Simulation summary

We ran revM06 on CaNa2Se2 (P-3m1) (on the lattice of CaAg2Se2) and found that its computed minimum direct band gap is 5.163 eV.